First-principles data

Within DFT-r2SCAN, Ti3Nb4N7 (No. 166) (P = 1.5 GPa) is found to have a calculated band gap of 0.00 eV.